Calculated properties

4H-SiC (P63mc), V on Si's site, 4H polytype, quasi-cubic (k) Si site, charge +1 by r2SCAN -> V off-centering distance d_off 0.04 Å
germanium-I, vanadium substitutional, defect charge -1, spin magnetic moment 2 μ_B by r2SCAN -> V off-centering distance d_off 0.00 Å
zinc-blende GeSi, vanadium-on-Ge substitution, ordered cell, defect charge -1, 2S = 2 by r2SCAN -> V off-centering distance d_off 0.00 Å
monoclinic HfO2 (P21/c), V on Hf's site, charge +1 by r2SCAN -> V off-centering distance d_off 0.13 Å